Crystal	Symmetry	Functional	Remark	Highest zone-center phonon frequency [cm⁻¹]
VSnO<sub>2</sub>	R-3m	r²SCAN	without LO-TO splitting	543